Computed values

## clean Ru(0001), bis(acetylacetonato)dicarbonylruthenium adsorbed on a full inhibitor layer of butanethiol (bound by BuSH → C4H9S* + ½ H2; 5.7 per nm²), less one molecule per cell,, 1.57 nm² cell
r2SCAN+rVV10 results
interatomic distance of the closest molecule–inhibitor hydrogen–hydrogen pair: 2.13 Å
precursor Ru height above the top non-hydrogen atom of the undisturbed layer: 2.1 Å
net QTAIM (Bader) charge of the adsorbed species: -0.02 e